| Compound | System | Functional | Remark | Optical permittivity along a | Optical permittivity along b | Optical permittivity along c |
|---|---|---|---|---|---|---|
| perovskite BaTiO3 with 5 Zr for Ti in 8 formula units | one quasi-random cell, stress-free, space group Pm, pseudocubic axes a ≤ b ≤ c | DFT (PBEsol) | the same calculation in PBEsol on the r2SCAN+rVV10 structure missed its lab check; functionals give different space groups | 5.35 | 5.18 | 5.18 |
| rutile TiO2 with 2 Nd for Ti and 1 O vacancy in 16 formula units | lowest arrangement found, stress-free, space group P1, the ideal rutile cell's axes a ≤ b | PBEsol on r2SCAN+rVV10 geometries | this method missed its lab check; the rutile cell is partly reconstructed; the rutile cell can't hold a distortion that may lower it | 6.09 | 6.16 | 6.99 |
| perovskite LaAlO3 | (111) film at -2% biaxial strain, space group C2/m, pseudocubic axes a ≤ b ≤ c | PBEsol on r2SCAN+rVV10 geometries | this method missed its lab check; its symmetry isn't settled | 4.80 | 4.83 | 4.83 |
| a (100) superlattice of anatase TiO2 and ZrO2 | 2 and 1 cation planes in turn, stress-free, space group C2/m, the ideal anatase cell's axes | DFT-LDA | the same calculation in PBEsol on the r2SCAN+rVV10 structure missed its lab check | 6.15 | 6.02 | 5.66 |
| perovskite BaTiO3 | (001) film at -2% biaxial strain, space group P4mm, pseudocubic axes a ≤ b | PBEsol on r2SCAN+rVV10 geometries | this method missed its lab check | 6.33 | 6.33 | 5.42 |
| TiO2 (anatase) | epitaxial (101) film at -1% misfit strain, C2/m symmetry, axes referred to the undistorted anatase cell | DFT-LDA | the same calculation in PBEsol on the r2SCAN+rVV10 structure missed its lab check | 6.80 | 6.99 | 6.25 |
| a (111) superlattice of rock-salt MgO and BeO | 5 and 1 cation planes in turn, stress-free, space group C2/m, pseudocubic axes a ≤ b ≤ c | PBEsol on r2SCAN+rVV10 geometries | this method missed its lab check | 3.13 | 3.13 | 3.14 |
| Ge-doped rutile TiO2 (6 Ge replacing Ti in 8 formula units) | single SQS, zero stress, space group Imm2, ideal rutile axes with a ≤ b | DFT (PBEsol) | the same calculation in PBEsol on the r2SCAN+rVV10 structure missed its lab check | 5.04 | 5.04 | 5.62 |